First-principles data

Within r²SCAN, BaF2 (space group Fm-3m) (fluorite phase, (001)[100] shear deformation with the remaining strain components free to relax) (remark: past the first instability in r2SCAN) is found to have a distance between the F-F neighbours that the load stretches most (at 31.5% shear strain) of 3.522 Å, a distance between the F-F neighbours that the load stretches most (at 35% shear strain) of 3.558 Å, a distance between the F-F neighbours that the load stretches most (at 38.5% shear strain) of 3.598 Å, a distance between the F-F neighbours that the load stretches most (at 42% shear strain) of 3.633 Å and a distance between the F-F neighbours that the load stretches most (at 45.5% shear strain) of 3.677 Å.